CdHgZn2Te4 (Cm), +1% biaxial strain in the (001) plane; r2SCAN; energy relative to the unstrained cell: 1.240 meV/atom; mean in-plane stress, positive in tension: 0.637 GPa
D019 MoCo3, -0.5% biaxial strain parallel to (0001); EAM (force field); energy relative to the unstrained cell: 0.639 meV/atom; mean in-plane stress, positive in tension: -1.676 GPa
Ba2CdS3 (Pnma, no. 62), +1.8% [100]/[001] shear strain; PBEsol; energy relative to the unstrained cell: 0.702 meV/atom; shear stress: 0.459 GPa
CdO (Fm-3m), -4.5% uniaxial strain along [001]; HSE06; energy relative to the unstrained cell: 13.62 meV/atom; uniaxial stress, positive in tension: -7.694 GPa
Mn2FeCoC4 (I-4, no. 82), -1.2% [001] uniaxial strain; HSE06 (remark: doubtful); energy relative to the unstrained cell: 0.479 meV/atom; uniaxial stress, positive in tension: -1.286 GPa
beta-lead dioxide (P42/mnm, no. 136), -0.5% biaxial strain parallel to (110); SCAN+rVV10; energy relative to the unstrained cell: 1.342 meV/atom; mean in-plane stress, positive in tension: -2.056 GPa
orthorhombic-I hafnium oxide, +1% [100] uniaxial strain; r2SCAN; energy relative to the unstrained cell: 1.105 meV/atom; uniaxial stress, positive in tension: 3.562 GPa
Hg2ZnSb2 (P3m1), +1% biaxial strain in the (0001) plane; PET-OMAD-S (machine-learned potential); energy relative to the unstrained cell: 0.944 meV/atom; mean in-plane stress, positive in tension: 0.605 GPa
Co4Pd (I4/mmm, no. 139), +0.75% biaxial strain parallel to (100); PET-OMat-S (machine-learned potential); energy relative to the unstrained cell: 1.383 meV/atom; mean in-plane stress, positive in tension: 2.470 GPa
CsAs4N3O6 (P6/mmm, no. 191), +5.4% [1-100]/[11-20] shear strain; PET-OMat-S (machine-learned potential); energy relative to the unstrained cell: 5.569 meV/atom; shear stress: 1.706 GPa
Cu2CdGeSe2Te2 (C2), -2.4% biaxial strain in the (010) plane; GAM; energy relative to the unstrained cell: 5.902 meV/atom; mean in-plane stress, positive in tension: -1.344 GPa
Pt2Al3 (P-3m1), +1% uniaxial strain along [11-20]; EAM (force field) (remark: doubtful: it relaxed to a cell whose proportions differ from the given one's by over 8%); energy relative to the unstrained cell: -0.606 meV/atom; uniaxial stress, positive in tension: -0.905 GPa
In2AlN2As (P3m1, no. 156), +2% biaxial strain parallel to (0001); PBEsol (remark: doubtful); energy relative to the unstrained cell: 7.389 meV/atom
Li2CuSbS4 (Pc, no. 7), +1% biaxial strain parallel to (001); CHGNet 0.3.0 (machine-learned potential); energy relative to the unstrained cell: 0.426 meV/atom; mean in-plane stress, positive in tension: 0.306 GPa
A15 Ta3Au (Pm-3n, no. 223), -3% biaxial strain parallel to (111); EAM (force field); energy relative to the unstrained cell: 17.53 meV/atom; mean in-plane stress, positive in tension: -4.879 GPa
MnIn2SnO6 (R3, no. 146), -1.5% biaxial strain parallel to (10-10); PET-OMat-S (machine-learned potential); energy relative to the unstrained cell: 3.842 meV/atom; mean in-plane stress, positive in tension: -3.255 GPa